Computed values

C$_{20}$H$_{17}$NO (#2)
functional: r2SCAN+rVV10
occupation n_2p per C atom: 2.8
C 2p-band center vs. VBM (occupied states): -4.42 eV
occupation n_1s per H atom: 0.7
H 1s-band center vs. VBM (occupied states): -5.13 eV
occupation n_2p per O atom: 4.6
O 2p-band center vs. VBM (occupied states): -2.96 eV

ScZrGa$_4$ (#44)
functional: r²SCAN
volume per atom: 17.5 Å^3/atom

Zn$_5$Ga (#65)
functional: r²SCAN
closest Zn–Zn contact distance: 2.72 Å
distance between the nearest zinc and gallium atoms: 2.76 Å

titanium pyrophosphate (TiP$_2$O$_7$) (#14)
functional: r²SCAN
mean atoms-in-molecules (AIM) charge on Ti: 2.49 e
mean atoms-in-molecules (AIM) charge on P: 3.91 e
mean atoms-in-molecules (AIM) charge on O: -1.47 e

HfCrP (#62)
functional: r²SCAN
magnitude of m$_s$(Cr) with SOC: 2.40 μ_B

Bi$_2$CuIrO$_8$ (#65)
functional: r2SCAN+U
saturation magnetisation μ_0M_s: 0.17 T
spin polarisation at the Fermi level: -75 %

Y$_2$Ni$_3$AuGa$_4$ (#115)
functional: r²SCAN
D(E$_F$): 0.55 per eV per atom

Ta$_2$NbW (#123)
functional: r²SCAN
free-carrier plasma energy without interband screening: 8.36 eV
lowest principal unscreened plasma frequency: 8.28 eV
lowest plasmon excitation energy: 23.05 eV
quasi-static Q$_{LSPR}$ (−ε$_1$/ε$_2$) at 633 nm: 0.13
percentage of solar radiation absorbed by an opaque slab: 34 %
daylight transmittance of a 10 nm film: 29 %